First-principles data

orthorhombic Hg₃S₂Se [Pmn2₁, no. 31]
functional: LDA
calculated band gap: 0.0 eV